DFT results

[revPBE] Na2MnCl4 [Pbam, orthorhombic], (010) face, 6.0 Å thick layer: largest spin moment on one atom = 4.661 μB
[GGA-PBE] LiCrSSe [R3m, rhombohedral], neutral Li_i, simulation box of 28 atoms: largest shift of a host atom = 0.434 Å
[PBE+D3(BJ)] SnGeS4 [P2/m, monoclinic], nanosheet, 1-layer-thick film: mean distance to the nearest neighbour = 2.461 Å, height between the outermost atoms = 2.919 Å, lattice constant a = 3.538 Å, lattice constant b = 6.144 Å
[PBE+D3(BJ)] Se2S [C2, monoclinic]: mean distance from S to its 2 nearest neighbours = 2.272 Å, mean distance from Se to its 2 nearest neighbours = 2.353 Å
[r2SCAN meta-GGA] Th3B2C3 [P2/m], S substituting for B, 1 in 8: substitution energy = -0.8 eV
[RPBE] HfTi3 [Imm2], (100) surface, 9.0 Å film: density of states within about 0.2 eV of the Fermi level = 1.062 states/eV per atom
[DFT-LDA] WTiO4 [I-4m2], (100) surface, 7.8 Å film: surface energy = 1.3 J/m²
[GGA-PBE] La4PN3 [Pm-3m, cubic]: density = 6.162 g/cm³, mean distance to the nearest neighbour = 2.767 Å, lattice constant a = 5.533 Å, mean distance from N to its 6 nearest neighbours = 2.767 Å, mean distance from P to its 6 nearest neighbours = 2.767 Å
[GGA-PBE] LiBaPdH3 [P63/mmc, hexagonal]: formation energy = -0.4 eV per atom
[DFT-LDA] Sn2GeSi [P3m1, trigonal], neutral Vac_Sn (site 3 of 4), simulation box of 32 atoms: density of states within about 0.4 eV of the Fermi level = 0.252 states/eV per atom
[DFT-LDA] HfSnS2Se2 [Pm, monoclinic]: volume = 23 Å³ per atom
[GGA-PBEsol] ZrWC2 [P-6m2, hexagonal], (11-20) face, 7.6 Å thick layer: mean distance to the nearest neighbour = 2.109 Å, distance between the film's outermost nuclei = 6.367 Å, shortest distance between two atoms = 1.979 Å
[GGA-PBEsol] Ag2CuAl [I-4m2, tetragonal] (remark: without LO-TO splitting): highest zone-center phonon frequency = 231 cm⁻¹
[PW91] InAlPSb [R3m, rhombohedral], (11-20) face, 4.3 Å thick layer: electron affinity = 3.5 eV
[GGA-PBEsol] Ir9Ag2Cu [Pm, monoclinic]: volume = 14 Å³ per atom
[GGA-PBEsol] Na2HF [P4/mmm, tetragonal], (110) face, 4.7 Å thick layer: surface energy = 0.2 J/m²